DFT results

formula & space group & system & theory & remark & result \\
\hline
luzonite-type Ga$_{0.75}$Al$_{0.25}$As & - & point defect Bi$_{Ga}$, ordered alloy & DD-RSH-CAM & - & distance from the Bi atom to its nearest neighbour, As (charge +2) 2.66 Å; displacement of the Bi atom from the lattice site (charge +2) 0.01 Å; distance from the Bi atom to its nearest neighbour, As (charge +1) 2.72 Å; displacement of the Bi atom from the lattice site (charge +1) 0.01 Å; distance from the Bi atom to its nearest neighbour, As (charge 0) 2.77 Å; displacement of the Bi atom from the lattice site (charge 0) 0.02 Å \\
initially bare monoclinic HfO2(-111), after adding 10.7 HF per nm² & - & one impact of a neutral 50 eV Ar atom, perpendicular impact, aimed 1.26 Å laterally from a H atom 0.3 Å beneath the top and 1.79 Å from a F atom 0.2 Å beneath the top, 0 K slab, at the instant of greatest force on the projectile & RPBE on r²SCAN geometries & not checked against measurements; one trajectory, not a mean & potential energy (relative to the slab at rest and the projectile far away) 16.59 eV \\
CF$_{4}$ adsorbed on single-layer WS$_{2}$ without a substrate & - & adsorbed without dissociation, 0.72/nm² & r²SCAN+rVV10 & - & shortest nonbonded distance from adsorbate F to surface S 3.43 Å; largest change in C-F bond length on adsorption -0.001 Å \\
a-Ga$_{2}$O$_{3}$ & - & O atom (neighbours Ga at 1.84 Å (which has 3 O), Ga at 1.88 Å (5 O), Ga at 1.98 Å (3 O); 2.39 Å from the defect) at an O vacancy with one H 3.4 Å away (charge 0; as H on metal; the missing O was bonded to 3 Ga; the metals nearest to the vacant site are Ga at 2.2 Å, Ga at 2.4 Å, Ga at 2.6 Å, Ga at 3.1 Å and Ga at 3.3 Å) & r²SCAN & not checked against measurements; a learned potential made the glass; this form is never the stable one in HSE06 & isotropic ¹⁷O hyperfine coupling -88.0 MHz; principal ¹⁷O hyperfine value (smallest in size) -77.0 MHz; principal ¹⁷O hyperfine value (middle in size) -78.0 MHz; principal ¹⁷O hyperfine value (largest in size) -108 MHz \\
a-InGaZnO$_{4}$ (cooling rate 3 K/ps) & - & Ga atom (with a share of the trapped electrons; neighbours O at 1.91, 1.93 and 1.97 Å; nearest metal Zn at 2.42 Å; 3.77 Å from the defect) at interstitial H (charge -1; as a hydroxyl; nearest metals Zn at 2.5 Å, In at 2.6 Å, In at 2.7 Å, In at 2.7 Å and In at 2.7 Å) & r²SCAN ΔSCF & not checked against measurements; a learned potential made the glass; metals trap two of the electrons, and in HSE06 such forms are almost never as stable as charge +1; includes a lasting rearrangement of the glass; without the cell's charged background, about 0.2 eV higher per unit of positive charge & core-level Ga 2p binding-energy shift (relative to its element's mean in the defect-free film) -0.58 eV \\
crystalline Si$_{3}$Ge (P-4m2) with 3.8×10²⁰ cm⁻³ of Sb impurities at 1.04% Si-site occupancy & - & long-range-ordered alloy, q = 0 dopant with periodic images, nearest neighbors 2 Si and 2 Ge, r2SCAN lattice of the undoped host, site point group mm2, no SOC & TASK on r²SCAN geometries & not checked against measurements; another form is close in energy, and other methods may prefer it & shift of the valence band edge on doping (aligned at the host's cores) -0.022 eV; spectral weight kept by the valence band edge 100 %; share of the valence band edge on Sb 1.3 %; shift of the conduction band edge on doping (aligned at the host's cores) -0.052 eV; spectral weight kept by the conduction band edge 100 %; share of the conduction band edge on Sb 1.9 % \\
4H-SiC & P63mc & Be on Si's site next to F on C's site, 4H polytype, charge -1, on the C site with 4 Si at 1.89 Å and the Si site with 4 C at 1.89 to 1.90 Å, atom: F with 1 Si at 1.67 Å and 1 Be at 1.93 Å, part of the defect & r²SCAN & - & Bader charge of F (ground state) -0.96 e \\
tantalum metal & Im$\bar{3}$m, cubic & randomly distributed Zn_Ta substitutional defects, concentration of 12.0 per 100 host sites & r²SCAN on PBEsol geometries & - & rough share of the projected density of states at the Fermi level (on Ta) 98 %; rough share of the projected density of states at the Fermi level (on Zn) 2 % \\
(Li, Sc) co-doped layered hexagonal ZnO with 4.17% Li and 4.17% Sc on the cation sites, layers held flat & - & cell and ions relaxed to zero stress, single Zn$_{44}$Li$_{2}$Sc$_{2}$O$_{48}$ SQS cell & r²SCAN+rVV10 & - & mean Bader charge of Zn 1.31 e; mean Bader charge of Li 0.90 e; mean Bader charge of Sc 2.04 e; mean Bader charge of O -1.32 e \\
amorphous In-Ga-Zn oxide (In:Ga:Zn = 2:1:1) & - & In atom (bonded to 6 O; 3.29 Å from the defect) at an O vacancy (charge +2; the missing O was bonded to 3 In and 1 Ga; nearest metals In at 2.2 Å, In at 2.3 Å, Ga at 2.4 Å, In at 2.5 Å and In at 3.3 Å) & HSE06 on r²SCAN geometries & such values missed their lab check, which had only other elements; a learned potential made the glass; the sign means little, as η is near 1 & quadrupole coupling C_Q of ¹¹⁵In 180 MHz \\
surface reaction SiHCl$_{3}$* → SiHCl$_{2}$* + Cl* on nickel-terminated δ-Ni$_{2}$Si(100) (axes b < a < c) precovered with 13.4 silicon atoms/nm² & - & 1.05 nm² surface supercell & harmonic transition-state theory on r²SCAN+rVV10//rev-vdW-DF2 & the same calculation in rev-vdW-DF2 missed its lab check on clean surfaces' barriers; the surface itself rearranges & log10 of the backward rate constant in s⁻¹ (300 °C, per site at unit coverages) -8.4 \\
AlCl3 on Al-terminated RuAl(100) with a preadsorbed PF3 density of 1.9 × 10¹⁴ cm⁻² & - & surface cell area 1.07 nm² & optB88-vdW//rev-vdW-DF2 & the same calculation in rev-vdW-DF2 missed its lab check on clean surfaces & adsorption energy (negative if bound) -2.56 eV; change in adsorption energy from the clean surface (positive if weaker) 0.02 eV \\
CH3CH2OH adsorbed on Mo(110) precovered with 2.3 (EtCp) per nm² & - & 1.75 nm² cell & RPBE//rev-vdW-DF2 & the same calculation in rev-vdW-DF2 missed its lab check on clean surfaces; the clean surface's cell may differ in width; it binds differently on the clean surface & change in adsorption energy from the clean surface (positive if weaker) 0.53 eV \\
B1-phase AlN with In occupying 12.5% and Y occupying 12.5% of cation sites & - & cell and ions relaxed to zero stress, single Al$_{36}$In$_{6}$Y$_{6}$N$_{48}$ SQS cell & DFT-LDA & the same calculation in r2SCAN+rVV10 missed its lab check & energy relative to the wurtzite phase 312.4 meV per formula unit \\
initially bare NiSi(010), in the setting Pnma, whose b is the shortest axis, after adsorbing 3.5 O per nm² & - & reaction H2O(g) → O(surface) + H2(g), 1.13 nm² cell & r²SCAN+rVV10 & not checked against measurements; a rebuilt layer, which a real surface needn't reach; the starting surface has a lower form & mean reaction energy (from zero up to this coverage) -1.40 eV \\
titanium & P6$_{3}$/mmc, hexagonal & germanium on the titanium sublattice at the γ$_{us}$ configuration for (10$\bar{1}$0) slip by 1/3[$\bar{1}$2$\bar{1}$0] & r²SCAN & not checked against measurements; this method probably overstates the magnetism & segregation energy (on the site nearest the fault plane, negative if bound) 0.326 eV; segregation energy (on the lowest site near the fault, negative if bound) -0.263 eV \\
rhombohedral bismuth(III) telluride & - & point defect Fe$_{Bi}$ & DD-RSH-CAM & a further charge may be stable; this method missed its lab check & highest stable charge 0.00 e; lowest stable charge -1 e \\
initially bare TiN(100), then modified (added H: 1.4 per nm²) & - & recoil ejection of TiH from the surface, kick along the outward normal to the group TiH as a whole, which has 5 Ti-N bonds to the surface and whose Ti lies 1.75 Å below the highest atom, 0.71 nm² cell at 0 K, one trajectory after a recoil of 8.95 eV & r²SCAN molecular dynamics & - & force pulling the TiH back (at 119.8 fs) 0.43 eV/Å; force pulling the TiH back (at 157.3 fs) 0.26 eV/Å \\
a bilayer of PtSSe (S-Pt-Se from the bottom) on HfS2 in AbC BaC stacking & - & sites lettered from the bottom, anions in capitals, strained to a common lattice & optB86b-vdW & not checked against measurements & electrostatic potential step (vacuum above minus below) 510.4 mV; interlayer shear mode of rigid layers 14.3 cm-1; interlayer breathing mode of rigid layers 28.1 cm-1 \\
inward diffusion of B at the stepped Ru(10-15) surface & - & 1.0 B atoms/nm², from its most stable site up to 2.15 Å deep to that 2.15 to 4.3 Å deep & RPBE on rescaled rev-vdW-DF2 geometries & not checked against measurements; not the effective barrier, as the route passes a lower minimum that would trap the atom & energy of the saddle point relative to the starting site (without zero-point energy) 2.22 eV \\
wurtzite AlN & P63mc & C on N's site next to Zr on Al's site, in its lowest form at each charge & HSE & not checked against measurements & lowest principal value of the elastic dipole (positive if it expands the crystal) (charge -1, Fermi level at the valence band top) 4.2 eV; middle principal value of the elastic dipole (positive if it expands the crystal) (charge -1, Fermi level at the valence band top) 23.4 eV; highest principal value of the elastic dipole (positive if it expands the crystal) (charge -1, Fermi level at the valence band top) 27.3 eV \\
unsupported monolayer graphene & - & one impact of a neutral 25 eV F atom, incidence ⊥ surface, two top-layer C atoms 1.10 and 1.11 Å off the incident axis, slab T = 0 K, depth from the top host atom (+ below, − above) & r²SCAN molecular dynamics & one trajectory, not a mean & kinetic energy of the slab (at 35.2 fs) 7.26 eV; kinetic energy of the slab (at 46.2 fs) 7.68 eV; kinetic energy of the slab (at 68.6 fs) 8.45 eV; kinetic energy of the slab (at 77.2 fs) 8.24 eV; kinetic energy of the slab (at 85.9 fs) 9.07 eV; kinetic energy of the slab (at 104.3 fs) 9.21 eV \\
half-monolayer (2×1) phase of O in triply coordinated sites on W(110) & - & surface W atom (bonded to 2 O and 10 W, and to N of the adsorbate; 1.1 Å below the adsorbate-free surface's top heavy atom) beside the adsorbed product of the step SiMe3(NMe2) → SiMe3* + NMe2*, surface coverage 0.88 nm⁻² & PBEsol ΔSCF on r²SCAN+rVV10 geometries & its lab check passed, but had no case like this; the product may have lower forms & core-level W 4f7/2 binding energy (from the Fermi level, calibrated to one measured line) 31.77 eV; core-level W 4f7/2 binding-energy shift (relative to the substrate's own line) 0.38 eV \\
reaction GaF$_{3}$(g) + SiHCl$_{3}$(g) → Ga(SiCl$_{3}$)F$_{2}$(g) + HF(g) & - & - & PW6B95-D3(BJ)//ωB97X-D3(BJ) & not checked against measurements & activation enthalpy at 298 K (from separated reactants, singlet path) 124.9 kJ/mol \\
A-lanthana & - & Sr$_{La}$-v$_{O}$, charge 0, spin 1/2, on the O site with 6 La at a mean 2.73 Å, about Cs symmetry, nucleus: La with 6 O at 2.30 to 2.72 Å, with the most spin & r²SCAN on HSE06 geometries & - & net spin on the atom (in its Voronoi cell) 0.132 electrons \\
the reaction Pt(CH3)2(cod)* + O* → Pt(cyclo[CH2CH2CHCHCH2CHCHCH])(CH3)2* + OH* on Pt(111) & - & cod: 1,5-cyclooctadiene & optB88-vdW//rev-vdW-DF2 & the same calculation in rev-vdW-DF2 missed its lab check & activation barrier from the separately adsorbed reactants 1.04 eV \\
monolayer of MoS2, then modified (S replaced by Cl: 1.4 per nm²) & - & recoil ejection of Mo from the surface, kick along the outward normal to the Mo atom, which has 5 Mo-S and 1 Mo-Cl bonds to the surface and lies 1.77 Å below the highest atom, 1.40 nm² cell at 0 K & r²SCAN & not checked against measurements & frozen-atom removal energy (to take neutral Mo far away with every atom frozen) 11.00 eV \\
wurtzite ZnO & P63mc & Ag on Zn's site next to S on O's site, charge 0, nearly C3v symmetry & RPBE at r²SCAN's lattice & - & mean distance from S to 3 Zn neighbours (for the defect's S) 2.244 Å \\
Si0.5Ge0.5(100), with OH on each dimer's Si and H on its Ge, on alternate sides of the row & - & band of the Si-O stretch of OH bonded to Si (mixed with the bend of OH bonded to Si; motion of the slab's own bonds; the higher in wavenumber of 2 such; one mode per cell) at the reacting site before the step O-H* + Hf(NMe2)4 → O-Hf(NMe2)3* + HNMe2, 1.2 nm² cell & rev-vdW-DF2 & one random arrangement of the alloy & harmonic wavenumber 853 cm-1 \\
pristine ($\bar{1}$11) facet of m-ZrO$_{2}$ & - & O atom (bonded to O, and to 2 Zr of the surface) of intact adsorbed O3, surface coverage 0.75 nm⁻² & r²SCAN ΔSCF on r²SCAN+rVV10 geometries & not checked against measurements; less sure, as electrons probably drifted into a level that the hole pulls down & core-level O 1s binding-energy shift (relative to O bonded to O in gaseous O3) -4.80 eV; final-state (screening) part of the O 1s shift (relative to O bonded to O in gaseous O3) -2.92 eV \\
*PFO → *PO + *F over Rh(100) & - & - & RPBE//rev-vdW-DF2 & not checked against measurements & reaction energy (each species adsorbed separately) -0.08 eV \\
hydroxylated α-Al2O3(0001), with 15.3 bridging OH per nm² & - & reaction O-H* + O-Al(OiPr)2* → (O)2Al(OiPr)* + iPrOH (later ligand exchange; following O-H* + Al(OiPr)3 → O-Al(OiPr)2* + iPrOH; the grafted Al is bonded to one O and two OH of the surface), 1.37 nm² cell & r²SCAN+rVV10 & this method missed its lab check on barriers & activation barrier 0.38 eV; reverse barrier (from the adsorbed products) 0.54 eV; overall barrier (largest rise from any state to a later one, desorption included) 0.91 eV \\